At the HISS level, one N atom replacing one O atom in amorphous In-Ga oxide (In:Ga atomic ratio 1:5) (site: O, original bonds: O–Ga 1.86 Å, O–Ga 1.89 Å, O–In 2.08 Å) (remark: a learned potential made the glass; not checked against measurements, and a related check on crystals missed; a single hole may be bound too weakly; one site in one model; includes a lasting rearrangement of the glass) shows a (+/0) donor level below the conduction band of 3.13 eV and a (+/0) donor level above the valence band of 1.13 eV.